When low-density a-InGaZnO4 (4.75 g/cm³) with interstitial H (sample #4, 168 atoms) is calculated with HSE06 (relaxed in HSE06) + transition-state theory with r2SCAN prefactors (remark: a learned potential made the glass; the activation energy is too high, to judge by measurements), the activation energy of the defect's diffusivity (charge +1, 100 to 400 °C) is 1.05 eV and the log10 of the diffusivity's Arrhenius prefactor in cm²/s (charge +1, 100 to 400 °C) is -1.9.

We ran HSE06 (relaxed in HSE06) + transition-state theory with r2SCAN prefactors on interstitial H in amorphous Ga-Zn-O with an Ga/Zn atomic ratio of 1/5 (sample #2, 150 atoms) (remark: a learned potential made the glass; the activation energy is too high, to judge by measurements) and found that its activation energy of the defect's diffusivity (charge +1, 100 to 400 °C) is 1.59 eV and its log10 of the diffusivity's Arrhenius prefactor in cm²/s (charge +1, 100 to 400 °C) is -0.7.

We ran r2SCAN + transition-state theory on interstitial H in amorphous Sn-Zn oxide (Sn:Zn = 1:1) (155-atom sample no. 6) (remark: a learned potential made the glass; the activation energy is too high, to judge by measurements on In-Ga-Zn oxides) and found that its activation energy of the defect's diffusivity (charge +1, 100 to 400 °C) is 1.11 eV and its log10 of the diffusivity's Arrhenius prefactor in cm²/s (charge +1, 100 to 400 °C) is -1.3.